First-principles data

[DFT (LDA)] orthorhombic GaBN₂ (space group No. 39), with the lattice vectors of AlBN₂: theoretical minimum direct energy gap = 3.436 eV
[SCAN] AuCuGaAl (space group F-43m): theoretical bandgap = 0.00 eV